First-principles data

ordered Hf0.5Zr0.5GeO4 (#119) was studied in PBE+U, where its electron effective mass equals 0.50 m_0.
Within LDA, KAlTi2O6 (#38) is found to have an electron effective mass of 2.10 m_0.
ordered Hf0.75Zr0.25O2 (#121) (uniaxially strained by -3% along [001], zero transverse strain) was studied in PW91, where its electron effective mass equals 0.76 m_0.
Within GGA-PBEsol, MgZn5O6 (#156) ((0001)-plane biaxial strain: +1%) (remark: doubtful: the differences between the cells may be largely numerical noise or rounding) is found to have an electron effective mass of 0.17 m_0.